{"compound": "Ba4LaSn3O12", "space_group": "Im-3m", "system": "neutral Ar at an interstitial site, supercell size: 40 atoms", "method": "HISS", "density of states within about 0.4 eV of the Fermi energy [states/eV per atom]": 0.361}
{"compound": "Ca3Y (110) surface", "space_group": "P4/nmm", "system": "slab thickness = 8.0 Å", "method": "r²SCAN", "specific surface energy [J m⁻²]": 0.59}
{"compound": "Fe6PdPt3Ni4", "space_group": "P1", "method": "EAM (force field)", "v_t (polycrystal) [km s⁻¹]": 1.871, "Debye characteristic temperature from elastic data [K]": 275.3}
{"compound": "Fr2Pd3Te4", "space_group": "Fmmm", "method": "PET-MAD-S 1.6 (machine-learned potential)", "min. optical phonon freq. at Γ (imag. as negative) [cm^-1]": 33.92}
{"compound": "LuInO3", "space_group": "Pnma", "method": "HISS+SOC", "calculated band gap [eV]": 5.02}
{"compound": "Nb2V2C3", "space_group": "C2/m", "system": "(001) surface, 5.0 Å film", "method": "HSE03", "density of states within about 0.2 eV of the Fermi energy [states/eV per atom]": 0.353}
{"compound": "Ca2Pt3AgGe4", "space_group": "P-4m2", "system": "neutral missing Ca atom, 30-atom supercell, referenced to the pure elements", "method": "GGA-PBEsol", "energy of formation [eV]": 3.51}
{"compound": "InAl3As3Sb", "space_group": "Cm", "method": "PET-MAD-S 1.6+D3(BJ) (machine-learned potential)", "Hill shear modulus [GPa]": 32.37, "Young's modulus E in the Hill approximation [GPa]": 82.60, "polycrystalline Poisson's ratio ν (Hill average)": 0.276, "estimated Vickers hardness (empirical correlation) [GPa]": 4.887, "speed of sound (longitudinal, polycrystalline) [km s⁻¹]": 4.850, "v_t (polycrystal) [km s⁻¹]": 2.698}
{"compound": "HfSbS4", "space_group": "C2/m", "system": "isolated sheet, number of layers: 1", "method": "r2SCAN+D3(BJ)", "energy of cleavage [J m⁻²]": 0.30}
{"compound": "SrPb3Cu2O6", "space_group": "C2", "method": "HSE12", "remark": "doubtful", "net magnetization [Bohr magnetons per atom]": 0.00}
{"compound": "CaCo2BP (100) surface", "space_group": "I4mm", "system": "slab thickness = 5.4 Å", "method": "GGA-PBEsol", "density of states within about 0.2 eV of the Fermi energy [states/eV per atom]": 0.596}
{"compound": "Pt2Co3Cu3", "space_group": "C222", "method": "GGA-PBEsol", "density of states within about 0.4 eV of the Fermi energy [states/eV per atom]": 1.109, "spin polarisation near the Fermi level [%]": -64.57, "Hill shear modulus [GPa]": 79.23, "Young's modulus E in the Hill approximation [GPa]": 211.5, "Γ-point frequency of the computational cell's topmost phonon branch [cm^-1]": 273.0, "largest on-site spin moment [μB]": 1.787}
{"compound": "HgZnS2", "system": "(11-20) thin film, ≈8-Å-thick layer with the outermost S substituted by Te, indices in the ordered crystal's lattice basis", "method": "PBEsol+D3(BJ)", "ionization energy [eV]": 5.45}
{"compound": "CaPd6In6", "space_group": "C2/m", "system": "neutral In-on-Pd antisite (site 1 of 2), 26-atom cell", "method": "HSE", "density of states within about 0.4 eV of the Fermi energy [states/eV per atom]": 0.354}
{"compound": "K2HF", "space_group": "R-3m", "system": "(10-10) surface, 6.7 Å film", "method": "mBEEF", "ionization energy [eV]": 3.14}
{"compound": "TaMn2Ga", "space_group": "P4/mmm", "system": "Zn substituting for Ga, 1 in 8", "method": "GGA-PBEsol", "substitution energy E_sub [eV]": 0.68}